DFT results

Compound, Space group, System, Theory, Cleavage energy [J/m2]
CdI2-type magnesium dichloride, -, "2D sheet, 2-layer-thick film", rev-vdW-DF2, 0.20
As2S3 (arsenic(III) sulfide), No. 14, "2D sheet, 2-layer-thick film", PBE+D3(BJ), 0.41
monoclinic InSe, C2/m, "sheet, 1 layer", PBE+D3(BJ), 0.46
InS (indium monosulfide), No. 194, "2D sheet, 1L nanosheet", PBE+D3(BJ), 0.29
GaS (gallium(II) sulfide), No. 187, "2D sheet, 4-layer-thick film", SevenNet-0+D3(BJ) (machine-learned potential), 0.30
BiSb5Te9, Cm, "sheet, 1 layer", r2SCAN+D3(BJ), 0.32
Sn3GeO4, No. 4, "2D sheet, 2-layer-thick film", rev-vdW-DF2, 0.34
4H-gallium(II) selenide, -, "2D sheet, 1L nanosheet", PBE+D3(BJ), 0.30
MoSeTe, No. 186, "2D sheet, 2-layer-thick film", PBE+D3(BJ), 0.66
Bi3SbTe6, No. 6, "2D sheet, 2-layer-thick film", PET-MAD-S 1.6+D3(BJ) (machine-learned potential), 0.34
Ti2N2ClBr, No. 160, "2D sheet, 3-layer-thick film", LDA, 0.24
Hf2Sn2S3Se5, No. 8, "2D sheet, 2-layer-thick film", PBE+D3(BJ), 0.40